C3Ge5PbSi7 (R3m), external pressure of 4 GPa by BLYP => calculated band gap 0.00 eV
RuNiCu intermetallic (Imm2), external pressure of 2.5 GPa by r2SCAN meta-GGA => lattice constant a 2.521 Å, lattice constant b 3.622 Å, lattice constant c 7.773 Å, density 10.45 g/cm³, mean distance to the nearest neighbour 2.521 Å, shortest distance from Ni to its first shell of neighbours 2.521 Å
lanthanum iron mercury oxide La2FeHgO6 (R-3) by DFT (PBEsol) (remark: doubtful) => formation energy -2.20 eV per atom
Li2C2N2SeS (P1) by r2SCAN meta-GGA => calculated band gap 4.50 eV
niobium molybdenum indium carbide NbMoInC (P-3m1) by SevenNet-l3i5 (machine-learned potential) => elastic constant C44 57.85 GPa, Poisson's ratio (Hill average) 0.340, longitudinal speed of sound in a polycrystal 5.337 km/s, transverse speed of sound in a polycrystal 2.628 km/s, elastic Debye temperature 351.5 K
Ni2CuIn5 (Imm2) by r2SCAN+rVV10 => volume 19.3 Å³ per atom
Ga4S4SeTe (C2/m), external pressure of 6 GPa by HSE06 hybrid DFT => density of states within about 0.2 eV of the Fermi level 0.308 states/eV per atom
TiZnGa intermetallic (P63/mmc) by r2SCAN meta-GGA => density of states within about 0.2 eV of the Fermi level 0.440 states/eV per atom, shear modulus (Hill average) 87.49 GPa, Young's modulus (Hill average) 212.3 GPa, elastic constant C11 248.6 GPa, elastic constant C12 78.69 GPa, elastic constant C13 65.32 GPa
Mg2AgO6I (R3), R3 order with 25% unlike pairs by HSE06 hybrid DFT (remark: doubtful: it includes the strain energy of another functional's geometry) => energy relative to the R3 order with 100% unlike pairs 48.43 meV/atom
Au8Ag intermetallic (I4/mmm), +0.5% uniaxial strain parallel to [110] by HISS => calculated band gap 0.00 eV
CaCu2O3 (Pmmn) by HISS => density of states within about 0.4 eV of the Fermi level 0.190 states/eV per atom
lanthanum europium manganese oxide LaEuMn2O6 (P4/mmm) by PET-OMat-S (machine-learned potential) => lowest optical phonon at the zone centre (negative if imaginary) 44.50 cm⁻¹
AlAs2In5P4 (P3m1) by SevenNet-l3i5 (machine-learned potential) => bulk modulus 60 GPa
GaBN2 (P-6m2), at 4 GPa by DSH => calculated smallest direct gap 3.553 eV
potassium sodium manganese chloride KNaMnCl6 (P312) by DFT (PBEsol) (remark: doubtful) => electron effective mass 3.51 electron masses
tantalum titanium phosphide TaTi3P4 (C2), external pressure of 8 GPa by r2SCAN meta-GGA => longest distance from P to its first shell of neighbours 2.517 Å, change in volume -4.506 %
Pb4Se3Te3Zn2 (C2/m), external pressure of 6 GPa by DFT (PBEsol) => volume 24.7 Å³ per atom
L11 CuPt, ε_biax = +1.6% in the (10-10) plane by BLYP => density of states within about 0.2 eV of the Fermi level 0.464 states/eV per atom, mean Fermi velocity 7.039 10⁵ m/s, energy relative to the unstrained cell 4.639 meV/atom, mean in-plane stress, positive in tension 3.769 GPa
Fe3GaCd2 intermetallic (P4/mmm) by DFT (PBEsol) => lowest optical phonon at the zone centre (negative if imaginary) 73.56 cm⁻¹
Zr2CoNi intermetallic (Amm2), -3% uniaxial strain parallel to [001] by TPSS => density of states within about 0.2 eV of the Fermi level 0.834 states/eV per atom, mean Fermi velocity 3.062 10⁵ m/s
C18H4F4N4Se4 (P-1), in the C18H4F4N4S4 lattice by r2SCAN+D3(BJ) => hole mass (harmonic mean over directions) 1.996 m_e
zincblende CuI by PET-MAD-S 1.6 (machine-learned potential) => shear modulus (Hill average) 15.81 GPa, Young's modulus (Hill average) 42.56 GPa, elastic constant C11 57.39 GPa, elastic constant C12 40.48 GPa, elastic constant C44 24.00 GPa, Poisson's ratio (Hill average) 0.346; vs lab value: C11 45.1 GPa (sphalerite), C12 30.7 GPa (sphalerite), C44 18.2 GPa (sphalerite)
C6Si5Sn (R3), -1% uniaxial strain parallel to [0001] by r2SCAN meta-GGA => mean transverse strain 0.099 %
Br2Ca2HgO2 (C2/m) by MS2 => electron effective mass 0.53 electron masses
Cd4SSeTe2 (Fmm2) by Stillinger-Weber (force field) => energy relative to the Pmm2 order -0.791 meV/atom
Pb4SSe2Te (F222) by r2SCAN meta-GGA => volume 30.3 Å³ per atom
Ta2NiMo6 (C2/m) by HSE06 hybrid DFT => density of states within about 0.2 eV of the Fermi level 0.549 states/eV per atom
GeO4W (P4/mmm), external pressure of 12 GPa by DFT (PBEsol) => volume 9.1 Å³ per atom
chromium zinc selenide CrZn3Se4 (P-43m), ferromagnetic by DFT-LDA => magnetic moment 0.50 μB per atom
silver neptunium oxide Ag3NpO4 (Fmmm) by sX-LDA => magnetic moment 0.25 μB per atom
Bi2Cl8Hg3S2 (C2/m) by r2SCAN+D3(BJ) => hole mass (harmonic mean over directions) 1.606 m_e
MgCd2Zn3Te6 (Pmm2) by DFT (PBEsol) => volume 30.8 Å³ per atom